Simulation summary

According to r2SCAN, Ca8PdSn2 in C2/m has a distance between the nearest calcium and palladium atoms of 2.99 angstrom and a distance between the nearest calcium and tin atoms of 3.21 angstrom.

According to r2SCAN, Au3Sb in Cmcm has an average QTAIM charge of Au of -0.21 e and an average QTAIM charge of Sb of 0.62 e.